Simulation summary

According to r²SCAN+D3(BJ), Y5S7 (space group C2/m, monoclinic) has a density of states within about 0.4 eV of the Fermi energy of 0.166 states/eV per atom.
According to PBEsol, Zr3PdNi3P4 (space group Pm, monoclinic) has an atomic volume of 15 Å^3/atom.
According to PBEsol, TiTaCo4Ir2 (space group Pmm2, orthorhombic) has a min. optical phonon freq. at Γ (imag. as negative) of 123.4 cm^-1.
According to PBEsol, Fe3Pt2Co3 (space group P-4m2, tetragonal) has a density of states within about 0.2 eV of the Fermi energy of 1.062 states/eV per atom, a spin polarization ratio near the Fermi energy of -42.66 % and a maximum local spin moment of 2.675 Bohr magnetons.